DFT results

Crystal & Symmetry & System & Theory & Result \\
\hline
tetragonal Cu$_2$CrS$_4$ & P$\bar{4}$2m, tetragonal & two-dimensional crystal, 2 layers & HISS & calculated bandgap energy 1.47 eV \\
orthorhombic RaAg$_2$SnS$_4$ & I222, orthorhombic & - & PET-MAD-S 1.6 (machine-learned potential) & formation enthalpy -0.93 eV per atom \\
Ruddlesden-Popper SrGd$_2$Al$_2$O$_7$ & - & neutral Sr vacancy, 48-atom cell, from the pure elements & r2SCAN meta-GGA & ΔE$_f$ 9.41 eV \\
Hf2Ni9Sn & P4/mmm & neutral Sn vacancy, 48-atom cell & SOGGA & average DOS within approximately ±0.4 eV of the Fermi level 0.847 states/eV per atom \\